Calculated properties

YSc$_{3}$In$_{2}$N$_{6}$(100) surface (C2/m), film 14.6 angstroms in thickness by DFT (PBEsol) -> specific surface energy 2.23 J/m²
Ge$_{4}$NF$_{4}$Cl (Cm), two-dimensional crystal, 1-layer by DFT-LDA (remark: doubtful) -> CBM depth below vacuum 2.32 eV
HfZrTi$_{2}$N$_{4}$O$_{2}$ (P1) by DFT (PBE) (remark: doubtful) -> hole effective mass m$_{h}$* harmonically averaged over directions 1.668 mₑ
TiZrCN (R3m), Si on the C site (Si$_{C}$), substituted fraction x = 1/7 by DFT (r2SCAN) -> substitutional energy 3.62 eV
Cd$_{6}$S$_{3}$SeTe$_{2}$ (P3m1) by DFT-LDA -> a-axis lattice constant 4.240 angstrom, c 20.85 angstrom
CaPt$_{5}$ (P6/mmm) by DFT (PBEsol) -> electronic density of states near the Fermi level (within about 0.4 eV) 0.646 states/eV per atom
zinc-blende SnC (F-43m), (110) surface, 5.3 Å film, hydrogen-capped by DFT (PBEsol) -> CBM depth below vacuum 2.44 eV
CoZn$_{4}$O$_{5}$ (Immm) by DFT-LDA (remark: doubtful) -> electronic density of states near the Fermi level (within about 0.4 eV) 0.344 states/eV per atom, spin polarisation in the vicinity of the Fermi level -90.04 %